Calculated properties

crystal	space group	system	theory	remark	result
amorphous HfOF2	-	reaction HfCl2* + F* + HCl(g) → HfCl3* + HF(g) at a top Hf atom (originally bonded to 6 F), 1.39 nm² cell	HSE06-D3(BJ)//r2SCAN+rVV10	not checked against measurements; one site of one small amorphous model	reaction energy of the ligand's uptake 0.20 eV
decomposition of adsorbed Al(CH<sub>3</sub>)<sub>3</sub> to adsorbed Al(CH<sub>3</sub>)<sub>2</sub> and adsorbed CH<sub>3</sub> on Mo(110) with 7.1 preadsorbed F atoms per nm²	-	1.12 nm² surface supercell	RPBE//rev-vdW-DF2	the layer rearranges into a higher form than its reference, and a lower one may exist; no saddle, as the path falls straight to the products	energy of the proposed path's top relative to the gas-phase reactant 0.28 eV
GaAs	F-43m	ordered alloy with C on 1 of 8 Ga sites, neutral Ga7CAs8 cell of symmetry F-43m, in tension along [111], other stresses relaxed	RPBE	-	true tensile stress (at 1% tensile strain) 1.00 GPa; true tensile stress (at 2.5% tensile strain) 2.35 GPa; true tensile stress (at 5% tensile strain) 3.93 GPa; true tensile stress (at 6.2% tensile strain) 4.24 GPa; true tensile stress (at 7.5% tensile strain) 4.49 GPa; true tensile stress (at 8.1% tensile strain) 4.63 GPa
180° domain wall on the (21-30) plane in wurtzite InN	-	IDB* structure, kink-kink separation 2.5 cells, kink-mediated wall motion using the existing kinks, ε<sub>biax</sub> = +4% (⊥ polar axis)	r2SCAN+rVV10	not checked against measurements; one structure has almost no gap	wall energy 194 mJ/m²; barrier for the whole wall to move one step 78.8 mJ/m²
CsCl-type IrAl(110) under a thin melt-quenched SiOCH layer	-	layer of 54 atoms per nm², mean of 2 samples, 101 Å² surface cell	r²SCAN	a learned potential made the layer	mean Al-C bond length between added atoms and the substrate 2.04 Å; mean Al-O bond length between added atoms and the substrate 1.81 Å; mean Ir-C bond length between added atoms and the substrate 2.11 Å; mean Ir-H bond length between added atoms and the substrate 1.61 Å; mean Ir-O bond length between added atoms and the substrate 2.16 Å; mean Ir-Si bond length between added atoms and the substrate 2.50 Å
stepped Si(001)-(2×1) with nonrebonded SB steps, H-terminated except at the reaction site	-	reaction SiH3Cl(g) → SiH3* + Cl* (dissociative adsorption) at two neighbouring atoms of a step's edge (bare Si and bare Si), surface cell area 4.73 nm²	transition-state theory on rev-vdW-DF2//r2SCAN+rVV10	r2SCAN+rVV10 missed its lab check on barriers; a spin crossing wasn't calculated	log10 of the rate of crossing the barrier in s⁻¹ (from the gas at 1 Torr, per free site, 400 °C) 2.3; log10 of the rate of crossing the barrier in s⁻¹ (from the gas at 1 Torr, per free site, 600 °C) 2.3; log10 of the rate of crossing the barrier in s⁻¹ (from the gas at 1 Torr, per free site, 800 °C) 2.3; log10 of the rate of crossing the barrier in s⁻¹ (from the gas at 1 Torr, per free site, 1000 °C) 2.3; log10 of the rate constant of crossing the barrier in s⁻¹ (from the adsorbed state, 400 °C) 10.6; log10 of the rate constant of crossing the barrier in s⁻¹ (from the adsorbed state, 600 °C) 10.8
CoSi<sub>2</sub>	Fm-3m, no. 225	[100](001) slip, interplanar spacing at the slip plane 1.30 Å, 2% biaxial tensile strain in the slip plane	LDA on r2SCAN geometries	not checked against measurements	unstable stacking fault energy (relaxed only along the normal) 1908 mJ/m²
aqueous conversion of [VO(C6H5O2)(OH)(H2O)2]⁺ (distorted octahedral, singlet, ligand bound by 1 phenolic O and 1 phenolic OH, protonated at coordinated phenolic O) to [VO2(C6H6O2)(H2O)3]⁺ (octahedral, singlet, ligand bound by 1 phenolic OH, protonated at coordinated phenolic O and phenolic O)	-	balanced by liquid water; ligand, in any protonation state: catecholate	PBE0-D3(BJ)/SMD//B3LYP-D4 with no outer waters	not checked against measurements	standard Gibbs energy change at 25 °C 42.6 kJ/mol